Computed values

Q: What does mBEEF give for a nanosheet of AgInP<sub>2</sub>Se<sub>6</sub> in No. 163 (2-layer slab)?
A: The electron affinity (EA) is 4.54 eV.

Task: estimate the HSE06 hybrid DFT result for a (1 0 0)-oriented BeCd<sub>4</sub>Te<sub>5</sub> surface in No. 44 (d<sub>slab</sub> = 8.9 Å).
Answer: electron affinity (EA) 3.40 eV

Task: estimate the r2SCAN meta-GGA result for a (0 0 1)-oriented Ca<sub>2</sub>MgO<sub>3</sub> surface in No. 71 (d<sub>slab</sub> = 9.8 Å).
Answer: electron affinity (EA) 0.99 eV

Q: What does DFT (PBEsol) give for a (1 1 0)-oriented SrAuBi surface in No. 216 (d<sub>slab</sub> = 12.5 Å)?
A: The electron affinity (EA) is 3.49 eV.